Relaxed structures from a DFT study of AsH3 adsorbed on chlorinated rutile TiO2(110), with 2.6 terminal Cl and 2.6 bridging Cl per nm²

They can include metastable forms and reference structures, such as a clean host or a free molecule. Learned potentials proposed many of the starting structures, and made any amorphous part.

A slab (AsCl6H15O75Ti36), relaxed in r2SCAN+rVV10 with the first 54 atoms held:
133
Lattice="10.9719 0 0 3.3121 10.4601 0 0 0 28" pbc="T T F"
H 0.694 0.504 5
H 3.074 2.247 5
H 5.455 3.991 5
H 7.835 5.734 5
H 10.216 7.477 5
H 12.597 9.221 5
H 6.2 1.511 5.433
O 2.484 1.582 5.391
O 4.865 3.325 5.391
H 8.581 3.255 5.433
H 10.962 4.998 5.433
O 7.245 5.068 5.391
H 2.371 6.741 5.433
O 9.626 6.812 5.391
H 4.751 8.485 5.433
O 12.007 8.555 5.391
H 7.132 10.228 5.433
O 3.415 10.299 5.391
O 6.676 0.872 6.001
O 9.057 2.615 6.001
O 11.438 4.358 6.001
O 2.846 6.102 6.001
O 5.227 7.845 6.001
O 7.608 9.588 6.001
Ti 0 0 7.27
Ti 5.486 0 7.27
O 9.032 0.152 7.27
O 4.321 1.591 7.27
Ti 2.381 1.743 7.27
Ti 7.867 1.743 7.27
O 11.413 1.895 7.27
O 6.701 3.335 7.27
Ti 4.761 3.487 7.27
Ti 10.247 3.487 7.27
O 2.821 3.639 7.27
O 9.082 5.078 7.27
Ti 1.656 5.23 7.27
Ti 7.142 5.23 7.27
O 5.202 5.382 7.27
O 11.463 6.821 7.27
Ti 4.037 6.973 7.27
Ti 9.523 6.973 7.27
O 7.583 7.125 7.27
O 2.871 8.565 7.27
Ti 6.417 8.717 7.27
Ti 11.903 8.717 7.27
O 9.963 8.869 7.27
O 5.252 10.308 7.27
O 6.676 0.872 8.538
O 9.057 2.615 8.538
O 11.438 4.358 8.538
O 2.846 6.102 8.538
O 5.227 7.845 8.538
O 7.608 9.588 8.538
O 2.419 1.745 9.297
O 4.764 3.456 9.295
O 7.165 5.218 9.275
O 9.554 6.975 9.293
O 11.905 8.699 9.281
O 3.338 10.457 9.268
Ti 5.909 4.309 10.446
Ti 13.097 9.563 10.38
O 8.628 0.711 10.529
Ti 1.288 0.921 10.476
O 10.999 2.452 10.533
Ti 9.073 2.619 10.548
O 7.138 2.751 10.545
O 2.418 4.203 10.54
O 9.505 4.489 10.541
O 4.801 5.946 10.524
Ti 2.859 6.093 10.55
Ti 8.37 6.122 10.464
O 11.895 6.246 10.539
O 7.182 7.689 10.529
O 3.3 7.991 10.531
O 9.565 9.438 10.549
Ti 7.611 9.587 10.526
O 5.689 9.731 10.539
Ti 6.695 0.851 10.569
O 4.766 1.009 10.573
Ti 11.463 4.347 10.592
Ti 5.237 7.832 10.646
Ti 10.691 7.796 10.646
Ti 3.599 2.618 10.733
O 2.381 1.72 11.841
O 4.801 3.501 11.837
O 7.165 5.219 11.77
O 9.528 6.959 11.826
O 11.93 8.725 11.823
O 3.308 10.449 11.765
O 11.465 4.359 12.5
O 2.858 6.095 12.495
O 5.237 7.837 12.54
O 7.612 9.565 12.508
O 6.719 0.87 12.583
O 9.066 2.59 12.565
Ti 7.155 5.224 13.535
Ti 3.332 10.449 13.526
Ti 7.89 1.761 13.688
Ti 11.884 8.73 13.694
O 11.413 1.863 13.816
O 6.748 3.344 13.847
O 9.078 5.066 13.825
O 5.259 5.394 13.795
Ti 3.94 6.901 13.795
O 7.576 7.081 13.829
O 2.895 8.588 13.839
Ti 6.478 8.733 13.818
O 9.991 8.86 13.85
O 5.224 10.274 13.812
O 9.071 0.151 13.876
O 4.342 1.599 13.871
O 2.855 3.598 13.866
Ti 10.406 3.57 13.854
O 11.468 6.849 13.859
Ti 8.686 10.4 13.876
Ti 2.377 1.721 14.032
Ti 4.781 3.512 14.026
Ti 1.698 5.228 13.956
Ti 9.534 6.937 14.009
O 11.476 4.368 15.031
O 2.87 6.105 15.014
O 7.589 9.561 14.998
Cl 9.119 2.643 15.65
Cl 6.663 0.81 15.655
Cl 5.24 7.821 15.669
Cl 2.245 1.592 16.242
Cl 4.881 3.691 16.236
Cl 9.451 6.916 16.247
As 12.256 8.709 16.504
H 13.43 9.569 16.905
H 12.707 7.446 17.175
H 11.298 9.188 17.55

A slab (AsCl6H15O75Ti36), relaxed in r2SCAN+rVV10 with the first 54 atoms held:
133
Lattice="10.9719 0 0 3.3121 10.4601 0 0 0 28" pbc="T T F"
H 0.694 0.504 5
H 3.074 2.247 5
H 5.455 3.991 5
H 7.835 5.734 5
H 10.216 7.477 5
H 12.597 9.221 5
H 6.2 1.511 5.433
O 2.484 1.582 5.391
O 4.865 3.325 5.391
H 8.581 3.255 5.433
H 10.962 4.998 5.433
O 7.245 5.068 5.391
H 2.371 6.741 5.433
O 9.626 6.812 5.391
H 4.751 8.485 5.433
O 12.007 8.555 5.391
H 7.132 10.228 5.433
O 3.415 10.299 5.391
O 6.676 0.872 6.001
O 9.057 2.615 6.001
O 11.438 4.358 6.001
O 2.846 6.102 6.001
O 5.227 7.845 6.001
O 7.608 9.588 6.001
Ti 0 0 7.27
Ti 5.486 0 7.27
O 9.032 0.152 7.27
O 4.321 1.591 7.27
Ti 2.381 1.743 7.27
Ti 7.867 1.743 7.27
O 11.413 1.895 7.27
O 6.701 3.335 7.27
Ti 4.761 3.487 7.27
Ti 10.247 3.487 7.27
O 2.821 3.639 7.27
O 9.082 5.078 7.27
Ti 1.656 5.23 7.27
Ti 7.142 5.23 7.27
O 5.202 5.382 7.27
O 11.463 6.821 7.27
Ti 4.037 6.973 7.27
Ti 9.523 6.973 7.27
O 7.583 7.125 7.27
O 2.871 8.565 7.27
Ti 6.417 8.717 7.27
Ti 11.903 8.717 7.27
O 9.963 8.869 7.27
O 5.252 10.308 7.27
O 6.676 0.872 8.538
O 9.057 2.615 8.538
O 11.438 4.358 8.538
O 2.846 6.102 8.538
O 5.227 7.845 8.538
O 7.608 9.588 8.538
O 2.418 1.745 9.297
O 4.764 3.456 9.295
O 7.164 5.218 9.275
O 9.554 6.976 9.293
O 11.905 8.7 9.281
O 3.338 10.457 9.268
Ti 5.908 4.309 10.446
Ti 13.096 9.565 10.381
O 8.628 0.711 10.529
Ti 1.29 0.919 10.477
O 10.998 2.452 10.533
Ti 9.074 2.618 10.548
O 7.137 2.751 10.545
O 2.417 4.203 10.541
O 9.504 4.489 10.541
O 4.801 5.946 10.524
Ti 2.858 6.097 10.549
Ti 8.372 6.12 10.464
O 11.895 6.246 10.538
O 7.182 7.688 10.529
O 3.3 7.991 10.53
O 9.565 9.438 10.549
Ti 7.613 9.586 10.526
O 5.689 9.731 10.539
Ti 6.694 0.854 10.568
O 4.765 1.009 10.573
Ti 11.464 4.346 10.592
Ti 5.238 7.831 10.646
Ti 10.69 7.796 10.646
Ti 3.598 2.619 10.733
O 2.381 1.72 11.841
O 4.801 3.501 11.837
O 7.164 5.219 11.77
O 9.528 6.959 11.826
O 11.931 8.724 11.824
O 3.309 10.448 11.766
O 11.464 4.36 12.5
O 2.857 6.096 12.495
O 5.237 7.837 12.54
O 7.612 9.566 12.508
O 6.718 0.871 12.582
O 9.065 2.59 12.565
Ti 7.155 5.224 13.535
Ti 3.331 10.448 13.527
Ti 7.89 1.76 13.688
Ti 11.883 8.728 13.694
O 11.413 1.862 13.817
O 6.748 3.344 13.848
O 9.078 5.066 13.826
O 5.259 5.393 13.795
Ti 3.939 6.902 13.794
O 7.576 7.081 13.83
O 2.894 8.587 13.839
Ti 6.479 8.733 13.818
O 9.991 8.86 13.849
O 5.223 10.273 13.813
O 9.07 0.15 13.876
O 4.342 1.599 13.872
O 2.854 3.597 13.866
Ti 10.407 3.569 13.854
O 11.468 6.849 13.859
Ti 8.687 10.401 13.875
Ti 2.378 1.719 14.032
Ti 4.781 3.513 14.027
Ti 1.701 5.226 13.955
Ti 9.535 6.936 14.012
O 11.477 4.368 15.031
O 2.872 6.103 15.014
O 7.589 9.561 14.997
Cl 6.663 0.809 15.656
Cl 9.12 2.643 15.651
Cl 5.24 7.823 15.67
Cl 2.245 1.59 16.242
Cl 4.879 3.692 16.236
Cl 9.453 6.915 16.25
As 12.263 8.709 16.503
H 13.438 9.569 16.9
H 12.716 7.45 17.18
H 11.308 9.191 17.551

A slab (AsCl6H15O75Ti36), relaxed in r2SCAN+rVV10 with the first 54 atoms held:
133
Lattice="10.9719 0 0 3.3121 10.4601 0 0 0 28" pbc="T T F"
H 0.694 0.504 5
H 3.074 2.247 5
H 5.455 3.991 5
H 7.835 5.734 5
H 10.216 7.477 5
H 12.597 9.221 5
H 6.2 1.511 5.433
O 2.484 1.582 5.391
O 4.865 3.325 5.391
H 8.581 3.255 5.433
H 10.962 4.998 5.433
O 7.245 5.068 5.391
H 2.371 6.741 5.433
O 9.626 6.812 5.391
H 4.751 8.485 5.433
O 12.007 8.555 5.391
H 7.132 10.228 5.433
O 3.415 10.299 5.391
O 6.676 0.872 6.001
O 9.057 2.615 6.001
O 11.438 4.358 6.001
O 2.846 6.102 6.001
O 5.227 7.845 6.001
O 7.608 9.588 6.001
Ti 0 0 7.27
Ti 5.486 0 7.27
O 9.032 0.152 7.27
O 4.321 1.591 7.27
Ti 2.381 1.743 7.27
Ti 7.867 1.743 7.27
O 11.413 1.895 7.27
O 6.701 3.335 7.27
Ti 4.761 3.487 7.27
Ti 10.247 3.487 7.27
O 2.821 3.639 7.27
O 9.082 5.078 7.27
Ti 1.656 5.23 7.27
Ti 7.142 5.23 7.27
O 5.202 5.382 7.27
O 11.463 6.821 7.27
Ti 4.037 6.973 7.27
Ti 9.523 6.973 7.27
O 7.583 7.125 7.27
O 2.871 8.565 7.27
Ti 6.417 8.717 7.27
Ti 11.903 8.717 7.27
O 9.963 8.869 7.27
O 5.252 10.308 7.27
O 6.676 0.872 8.538
O 9.057 2.615 8.538
O 11.438 4.358 8.538
O 2.846 6.102 8.538
O 5.227 7.845 8.538
O 7.608 9.588 8.538
O 0.029 0.001 9.268
O 2.416 1.744 9.3
O 4.763 3.457 9.296
O 7.163 5.218 9.277
O 9.547 6.971 9.288
O 11.909 8.703 9.277
Ti 5.908 4.311 10.445
Ti 13.107 9.573 10.365
O 8.629 0.709 10.531
Ti 1.294 0.926 10.492
O 10.999 2.453 10.539
O 7.138 2.751 10.544
O 2.418 4.203 10.544
O 9.504 4.489 10.541
O 4.801 5.947 10.527
Ti 8.361 6.117 10.482
O 11.895 6.247 10.534
O 7.181 7.688 10.532
O 3.298 7.993 10.53
O 9.566 9.438 10.545
Ti 7.611 9.589 10.53
O 5.688 9.732 10.54
Ti 6.696 0.851 10.571
O 4.765 1.009 10.572
Ti 9.071 2.621 10.551
Ti 11.464 4.346 10.595
Ti 2.857 6.097 10.556
Ti 5.236 7.833 10.649
Ti 10.671 7.781 10.615
Ti 3.601 2.621 10.732
O 2.383 1.721 11.845
O 4.802 3.501 11.836
O 7.167 5.218 11.775
O 9.533 6.959 11.816
O 11.926 8.72 11.811
O 3.308 10.443 11.773
O 11.462 4.367 12.503
O 2.854 6.102 12.498
O 5.232 7.84 12.542
O 7.612 9.568 12.507
O 6.714 0.874 12.581
O 9.063 2.594 12.566
Ti 7.163 5.227 13.545
Ti 3.329 10.451 13.54
Ti 11.902 8.725 13.622
Ti 7.89 1.757 13.69
O 11.408 1.862 13.818
O 9.081 5.075 13.84
O 5.263 5.397 13.796
Ti 3.943 6.896 13.807
O 7.582 7.085 13.836
Ti 6.476 8.738 13.816
O 9.993 8.862 13.849
O 5.219 10.273 13.818
O 9.059 0.144 13.864
O 4.34 1.601 13.874
O 6.75 3.347 13.85
O 2.853 3.598 13.867
Ti 10.399 3.579 13.858
O 11.476 6.863 13.888
O 2.872 8.582 13.854
Ti 8.69 10.4 13.883
Ti 2.376 1.727 14.04
Ti 4.783 3.51 14.03
Ti 1.696 5.232 13.963
Ti 9.537 6.96 14.057
O 11.476 4.366 15.034
O 2.882 6.089 15.019
O 7.587 9.563 14.998
Cl 9.119 2.639 15.649
Cl 6.664 0.808 15.656
Cl 5.246 7.82 15.665
H 11.688 8.869 15.911
Cl 2.244 1.597 16.246
Cl 4.882 3.691 16.236
Cl 9.459 6.941 16.275
H 13.519 9.921 16.539
H 13.32 7.773 16.869
As 12.5 9.004 17.201

A slab (AsCl6H15O75Ti36), relaxed in r2SCAN+rVV10 with the first 54 atoms held:
133
Lattice="10.9719 0 0 3.3121 10.4601 0 0 0 28" pbc="T T F"
H 0.694 0.504 5
H 3.074 2.247 5
H 5.455 3.991 5
H 7.835 5.734 5
H 10.216 7.477 5
H 12.597 9.221 5
H 6.2 1.511 5.433
O 2.484 1.582 5.391
O 4.865 3.325 5.391
H 8.581 3.255 5.433
H 10.962 4.998 5.433
O 7.245 5.068 5.391
H 2.371 6.741 5.433
O 9.626 6.812 5.391
H 4.751 8.485 5.433
O 12.007 8.555 5.391
H 7.132 10.228 5.433
O 3.415 10.299 5.391
O 6.676 0.872 6.001
O 9.057 2.615 6.001
O 11.438 4.358 6.001
O 2.846 6.102 6.001
O 5.227 7.845 6.001
O 7.608 9.588 6.001
Ti 0 0 7.27
Ti 5.486 0 7.27
O 9.032 0.152 7.27
O 4.321 1.591 7.27
Ti 2.381 1.743 7.27
Ti 7.867 1.743 7.27
O 11.413 1.895 7.27
O 6.701 3.335 7.27
Ti 4.761 3.487 7.27
Ti 10.247 3.487 7.27
O 2.821 3.639 7.27
O 9.082 5.078 7.27
Ti 1.656 5.23 7.27
Ti 7.142 5.23 7.27
O 5.202 5.382 7.27
O 11.463 6.821 7.27
Ti 4.037 6.973 7.27
Ti 9.523 6.973 7.27
O 7.583 7.125 7.27
O 2.871 8.565 7.27
Ti 6.417 8.717 7.27
Ti 11.903 8.717 7.27
O 9.963 8.869 7.27
O 5.252 10.308 7.27
O 6.676 0.872 8.538
O 9.057 2.615 8.538
O 11.438 4.358 8.538
O 2.846 6.102 8.538
O 5.227 7.845 8.538
O 7.608 9.588 8.538
O 2.423 1.742 9.324
O 4.772 3.455 9.326
O 7.163 5.211 9.312
O 9.549 6.964 9.315
O 11.902 8.689 9.306
O 3.347 10.457 9.294
Ti 1.257 0.895 10.442
Ti 13.095 9.566 10.396
O 8.634 0.708 10.539
Ti 6.691 0.85 10.529
O 11.007 2.444 10.549
Ti 9.067 2.609 10.48
O 2.421 4.197 10.543
Ti 5.936 4.327 10.495
Ti 11.469 4.34 10.526
O 4.803 5.946 10.549
Ti 2.858 6.099 10.503
Ti 8.363 6.099 10.492
O 7.177 7.682 10.547
O 3.298 7.992 10.548
Ti 7.614 9.579 10.498
O 4.761 1.009 10.589
Ti 3.648 2.647 10.643
O 7.142 2.752 10.577
O 9.509 4.486 10.572
O 11.895 6.242 10.557
Ti 5.241 7.831 10.588
Ti 10.673 7.787 10.584
O 9.567 9.433 10.56
O 5.684 9.734 10.559
O 7.156 5.222 11.817
O 11.934 8.736 11.828
O 3.314 10.445 11.821
O 2.385 1.728 11.88
O 4.78 3.494 11.876
O 9.533 6.964 11.862
O 11.487 4.32 12.533
O 2.873 6.092 12.528
O 7.61 9.553 12.538
O 6.728 0.86 12.625
O 9.078 2.565 12.617
O 5.227 7.841 12.589
Ti 7.165 5.214 13.586
Ti 11.908 8.721 13.607
Ti 3.333 10.439 13.584
Ti 2.394 1.74 13.715
Ti 7.864 1.711 13.746
Ti 10.34 3.518 13.695
O 9.09 5.045 13.796
O 5.26 5.378 13.838
Ti 3.987 6.912 13.8
Ti 6.478 8.728 13.823
O 9.071 0.125 13.941
O 4.333 1.588 13.892
O 11.429 1.871 13.872
O 6.743 3.331 13.884
O 2.822 3.588 13.936
Ti 1.76 5.284 13.919
O 11.506 6.854 13.852
Ti 9.545 6.953 13.913
O 7.593 7.067 13.883
O 2.867 8.58 13.915
O 10.004 8.846 13.874
O 5.229 10.291 13.886
Ti 8.687 10.368 13.895
Ti 4.795 3.488 14.009
O 2.87 6.087 15.032
O 7.596 9.552 15.03
O 11.425 4.431 15.108
Cl 6.694 0.775 15.69
Cl 9.149 2.684 15.663
H 10.926 4.995 15.734
Cl 5.245 7.805 15.696
Cl 9.63 6.777 16.224
Cl 4.889 3.635 16.261
Cl 2.247 1.347 16.408
As 1.921 3.197 17.626
H 11.637 2.605 18.261
H 2.78 2.658 18.761

A slab (AsCl6H15O75Ti36, net moment 2 μB), relaxed in r2SCAN+rVV10 with the first 54 atoms held:
133
Lattice="10.9719 0 0 3.3121 10.4601 0 0 0 28" pbc="T T F"
H 0.694 0.504 5
H 3.074 2.247 5
H 5.455 3.991 5
H 7.835 5.734 5
H 10.216 7.477 5
H 12.597 9.221 5
H 6.2 1.511 5.433
O 2.484 1.582 5.391
O 4.865 3.325 5.391
H 8.581 3.255 5.433
H 10.962 4.998 5.433
O 7.245 5.068 5.391
H 2.371 6.741 5.433
O 9.626 6.812 5.391
H 4.751 8.485 5.433
O 12.007 8.555 5.391
H 7.132 10.228 5.433
O 3.415 10.299 5.391
O 6.676 0.872 6.001
O 9.057 2.615 6.001
O 11.438 4.358 6.001
O 2.846 6.102 6.001
O 5.227 7.845 6.001
O 7.608 9.588 6.001
Ti 0 0 7.27
Ti 5.486 0 7.27
O 9.032 0.152 7.27
O 4.321 1.591 7.27
Ti 2.381 1.743 7.27
Ti 7.867 1.743 7.27
O 11.413 1.895 7.27
O 6.701 3.335 7.27
Ti 4.761 3.487 7.27
Ti 10.247 3.487 7.27
O 2.821 3.639 7.27
O 9.082 5.078 7.27
Ti 1.656 5.23 7.27
Ti 7.142 5.23 7.27
O 5.202 5.382 7.27
O 11.463 6.821 7.27
Ti 4.037 6.973 7.27
Ti 9.523 6.973 7.27
O 7.583 7.125 7.27
O 2.871 8.565 7.27
Ti 6.417 8.717 7.27
Ti 11.903 8.717 7.27
O 9.963 8.869 7.27
O 5.252 10.308 7.27
O 6.676 0.872 8.538
O 9.057 2.615 8.538
O 11.438 4.358 8.538
O 2.846 6.102 8.538
O 5.227 7.845 8.538
O 7.608 9.588 8.538
O 0.03 0.001 9.291
O 2.418 1.744 9.321
O 4.771 3.46 9.323
O 7.162 5.214 9.31
O 9.545 6.967 9.313
O 11.901 8.696 9.303
Ti 1.256 0.896 10.441
Ti 13.096 9.565 10.397
O 8.636 0.706 10.547
Ti 6.692 0.855 10.52
Ti 9.065 2.607 10.475
O 2.424 4.196 10.549
Ti 5.933 4.332 10.497
Ti 11.466 4.34 10.521
O 4.804 5.944 10.549
Ti 2.853 6.101 10.503
Ti 8.363 6.098 10.492
O 3.293 7.999 10.546
Ti 7.618 9.584 10.495
O 4.753 1.015 10.589
O 11.009 2.441 10.553
Ti 3.648 2.651 10.642
O 7.137 2.758 10.579
O 9.505 4.494 10.572
O 11.891 6.25 10.56
O 7.177 7.679 10.552
Ti 5.244 7.834 10.588
Ti 10.67 7.789 10.584
O 9.568 9.429 10.563
O 5.679 9.74 10.561
O 7.155 5.223 11.819
O 11.932 8.736 11.829
O 3.314 10.446 11.823
O 2.385 1.729 11.88
O 4.779 3.494 11.876
O 9.534 6.966 11.863
O 11.482 4.321 12.536
O 2.871 6.1 12.53
O 7.609 9.559 12.54
O 6.724 0.865 12.629
O 9.075 2.573 12.619
O 5.221 7.844 12.592
Ti 7.162 5.217 13.586
Ti 11.905 8.726 13.607
Ti 3.332 10.441 13.584
Ti 2.392 1.743 13.712
Ti 7.863 1.713 13.746
Ti 10.338 3.519 13.697
O 9.088 5.051 13.802
O 5.258 5.38 13.841
Ti 3.986 6.917 13.802
Ti 6.479 8.732 13.822
O 9.069 0.129 13.94
O 4.33 1.592 13.895
O 11.427 1.874 13.875
O 6.739 3.336 13.888
O 2.821 3.592 13.934
Ti 1.76 5.287 13.917
O 11.503 6.857 13.853
Ti 9.545 6.954 13.917
O 7.591 7.071 13.881
O 2.863 8.584 13.919
O 10.002 8.849 13.877
O 5.228 10.296 13.887
Ti 8.687 10.372 13.894
Ti 4.795 3.491 14.013
O 2.867 6.088 15.033
O 7.593 9.556 15.03
O 11.425 4.435 15.109
Cl 6.691 0.779 15.693
Cl 9.147 2.687 15.666
H 10.928 4.997 15.737
Cl 5.244 7.809 15.696
Cl 9.625 6.785 16.226
Cl 4.883 3.639 16.263
Cl 2.242 1.346 16.409
As 1.908 3.193 17.63
H 11.622 2.599 18.259
H 2.761 2.651 18.767
